Crystal	Space group	System	Functional	Density of states within about 0.4 eV of the Fermi level [states/eV per atom]
NbSiC2	R3m	Al substituting for Si, 25% Al	PBEsol	0.354
BeGa2Ti3	P-3m1	-	revPBE	0.912